{"compound": "F at the Σ9 (114)[1-10] symmetric tilt boundary in body-centred cubic W", "system": "solute in interstitial positions, 1.17 per nm² of boundary area", "method": "r²SCAN", "d_min(F-W) [Å]": 2.15, "Bader partial charge on the F solute [e]": -0.82, "dilation normal to the GB plane relative to the clean GB [Å]": 0.06}